Calculated properties

| crystal | system | method | remark | shortest bond length between an S atom of the adsorbate and an Mo atom of the surface [Å] |
|---|---|---|---|---|
| BuSH adsorbed on bare Mo(110) | coverage 0.89 per nm², intact | rev-vdW-DF2 | at best metastable, as a reacted form is lower in r2SCAN+rVV10 | 2.43 |
| EtSH adsorbed on bare β-Mo2N(001) | coverage 0.69 per nm², intact | vdW-DF2 | the surface is metastable, as it has a lower form; at best metastable, as a reacted form is lower in r2SCAN+rVV10 | 2.65 |